1. TaMoS3Se [Pmc21], 2D sheet, 2 ML: DFT-r2SCAN calculated band gap Eg 0.00 eV
2. FeIr2Pt, (100) thin film, thickness of about 8 Å, with substitution of the outermost Fe by Co: DFT-PBEsol total magnetic moment per atom 0.71 μB per atom